Computed values

| formula | space group | system | method | remark | workfunction [eV] | lab value |
|---|---|---|---|---|---|---|
| Nb2In5 | - | film with its surfaces parallel to the (100) planes, about 10 Å thick, with Ga for the outermost In | HSE | - | 4.0 | - |
| ZrTaSi | - | film with its surfaces parallel to the (001) planes, about 7 Å thick (on the ordered crystal's own axes) | HSE03+SOC | - | 3.1 | - |
| Ba2PtAs2 (010) surface | C2/m | 8.5 Å film | WC | - | 2.3 | - |
| Ag2CuZn3 | Cmmm | (010) surface, 12.6 Å film | HSE | - | 4.6 | - |
| Mn2Co3Al (010) surface | Cmmm | 5.9 Å film | GGA-PBEsol | - | 5.0 | - |
| CrNi5Zn4 (110) surface | P4/mmm | 5.5 Å film | HSEsol | doubtful: the cells may be in different spin or electronic states, so their differences needn't come from the stated change | 4.6 | - |
| TiPt2Cu (110) surface | P4/mmm | 4.6 Å film | TM | - | 4.7 | - |
| gold (Au) | R-3m | (0001) surface plane, 7.1 Å film | rev-vdW-DF2 | doubtful | 5.5 | Au (Fm-3m): work function 4.9 eV (value at 0 K) |
| Ag5Se (10-10) surface | P-62m | 8.7 Å film | GGA-PBEsol | doubtful | 4.4 | - |
| tantalum dihydride (TaH2) | Fm-3m | (111) surface plane, 20.8 Å film | GGA-PBEsol | - | 4.2 | - |
| Ba2PtSi (11-20) surface | R3m | 8.6 Å film | r²SCAN | - | 2.3 | - |
| La2Pd6P | R-3m | (0001) surface, 22.6 Å film | optB88-vdW | - | 4.4 | - |
| Co2Pd | P-62m | (10-10) surface, 11.7 Å film | HSE | - | 4.3 | - |
| Pt4Ni4Ga (100) surface | I4/mmm | 7.8 Å film | DFT-LDA | doubtful | 4.9 | - |
| LaNi2Ga (10-10) surface | P6_3/mmc | 14.4 Å film | r²SCAN | - | 3.3 | - |
| TiCoAgAl (110) surface | P4mm | 12.1 Å film | SOGGA | - | 4.2 | - |
| Ca4Ag2InGa | R-3m | (11-20) surface, 5.2 Å film | r²SCAN+SOC | - | 3.0 | - |
| LaHg2 | - | film with its surfaces parallel to the (11-20) planes, about 8 Å thick, with Cu for the outermost Hg | GGA-PBEsol | - | 3.3 | - |
| ZrTi2Nb6 | C2/m | (010) surface, 4.6 Å film | r²SCAN | - | 4.3 | - |
| Hf5In3 | P4/mmm | (110) surface, 10.9 Å film | GGA-PBEsol | - | 4.0 | - |
| ZrCuGa | P-6m2 | (11-20) surface, 4.1 Å film | r²SCAN | - | 4.3 | - |
| SrCa2Zn2 (100) surface | Cmmm | 6.6 Å film | PBEsol+D3(BJ) | - | 2.7 | - |
| In5Bi | R32 | (10-10) surface, 6.6 Å film | DFT-LDA | doubtful: the cells may differ in a second way, such as a distortion that only some of them made, so their differences needn't come from the stated change | 4.1 | - |
| VMo2 (001) surface | Cmcm | 13.0 Å film | HSE | - | 4.6 | - |